DFT results

Pt5Pd2NiSi8 (space group Pm), ε = +2.4% along [010], all other strain components zero
functional: DFT (PBE)
density of states within about 0.4 eV of the Fermi energy: 0.284 states/eV per atom
E_strain: 5.907 meV/atom
uniaxial tensile stress (negative in compression): 5.248 GPa

WMoO6, sheet, +1.5% uniaxial strain along a shortest lattice vector, other dimensions held
functional: PBEsol+U
remark: doubtful
electron affinity: 6.79 eV